Calculated properties

Ba2Sr2Bi2S in No. 139 by r2SCAN+rVV10 -> bulk modulus divided by modulus of rigidity 1.60, v_l 3.39 km s⁻¹, speed of sound (transverse waves) 1.98 km s⁻¹, mean sound velocity v_m 2.19 km s⁻¹, θ_D 191 K, minimum lattice thermal conductivity 0.35 W/(m K)
Ni3Pt in No. 59 by r²SCAN (remark: metallic, and in good metals electrons carry most of the heat) -> bulk modulus divided by modulus of rigidity 2.89, v_l 4.93 km s⁻¹, speed of sound (transverse waves) 2.40 km s⁻¹, mean sound velocity v_m 2.69 km s⁻¹, θ_D 351 K, minimum lattice thermal conductivity 1.0 W/(m K)